When a surface Si atom (bonded to 4 O, and to O of the adsorbate; 1.5 Å below the adsorbate-free surface's top heavy atom) beside intact adsorbed AlMe2(OiPr) on non-crystalline SiO2 carrying 4.1 OH per nm² of surface (surface concentration Γ = 0.69 nm⁻²) is calculated with r²SCAN on r²SCAN+rVV10 geometries (remark: one small patch, and a learned potential made the glass; the surface is metastable, as it has a lower form; at best metastable, as a reacted form is lower), the Bader charge of Si (ground state) is 3.24 e and the Bader charge of Si (with the core hole, counting its charge) is 3.41 e.
When a surface Si atom (bonded to 3 Si, and to Cl of the adsorbate; 1.5 Å below the adsorbate-free surface's top heavy atom) beside reacted BCl3 (split into BCl2F (with F from the slab, with no bond to the surface) and Cl (on Si)) on F–Si(100)(2×1) with one Si–F bond per dimer atom (surface concentration Γ = 0.85 nm⁻²) is calculated with r²SCAN on r²SCAN+rVV10 geometries (remark: other products may be lower), the Bader charge of Si (ground state) is 0.74 e and the Bader charge of Si (with the core hole, counting its charge) is -0.49 e.
We ran r²SCAN on the H-N pair (H_i–N_i) in 4H-SiC (4H phase, q = 0, C lattice site with 4 C–Si distances of 1.88–1.90 Å) and found that its Bader charge of Si (mean over 2 atoms 3.1 Å from the defect's centre) is 2.71 e, its Bader charge of C (mean over 2 atoms 3.1 Å from the defect's centre) is -2.73 e, its Bader charge of Si (one atom 3.4 Å from the defect's centre) is 2.73 e, its Bader charge of C (one atom 3.6 Å from the defect's centre) is -2.74 e, its Bader charge of C (one atom 3.7 Å from the defect's centre) is -2.71 e and its Bader charge of Si (mean over 2 atoms 4.7 Å from the defect's centre) is 2.76 e.
We ran r²SCAN on r²SCAN+rVV10 geometries on a Si atom (in C4H11NSi; bonded to 2 H and N, and to N of the surface) of the adsorbed product of the step N-SiH2(NEt2)* + H → N-SiH2(NEtCHMe)* + H2 (earlier: SiH2(NEt2)2 binds at N-H and loses NEt2 as HNEt2) on β-Si3N4(0001) with 6.0 NH2 and 6.0 NH per nm² (coverage 0.67 per nm²) (remark: the product may have lower forms) and found that its Bader charge of Si (ground state) is 2.87 e, its Bader charge of Si (with the core hole, counting its charge) is 2.46 e and its adsorbate's gain of Bader electrons with the core hole (which overstates the charge transfer) is 0.34.
When a surface Si atom (bonded to 3 Co and 2 Si, and to C of the adsorbate; level with the adsorbate-free surface's top heavy atom) beside intact adsorbed hexafluoroacetylacetone (enol) on (111)-oriented CoSi2 with a bare surface ending in the atomic planes Si, Co, Si (surface concentration Γ = 0.91 nm⁻²) is calculated with r²SCAN on r²SCAN+rVV10 geometries, the Bader charge of Si (ground state) is 1.00 e and the Bader charge of Si (with the core hole, counting its charge) is -0.03 e.
We ran r²SCAN on r²SCAN+rVV10 geometries on a surface Si atom (bonded to 2 Ni, and to O and N of the adsorbate; 0.3 Å above the adsorbate-free surface's top heavy atom) beside reacted NO (split into N (on Ni and Si) and O (on Si)) on bare (010) surface of NiSi (space group Pnma, b < a and b < c) (surface concentration Γ = 0.89 nm⁻²) (remark: the thin slab distorts; the surface is metastable, as it has a lower form; other products may be lower) and found that its Bader charge of Si (ground state) is 1.91 e and its Bader charge of Si (with the core hole, counting its charge) is 1.33 e.
We ran r²SCAN on r²SCAN+rVV10 geometries on a Si atom (in C3H9Si; bonded to 3 C, and to Pd of the surface) of the adsorbed product of the step SiMe3(NMe2) → SiMe3* + NMe2* on adsorbate-free Pd(111) (surface concentration Γ = 0.95 nm⁻²) (remark: the product may have lower forms) and found that its Bader charge of Si (ground state) is 2.54 e, its Bader charge of Si (with the core hole, counting its charge) is 1.46 e and its adsorbate's gain of Bader electrons with the core hole (which overstates the charge transfer) is 1.10.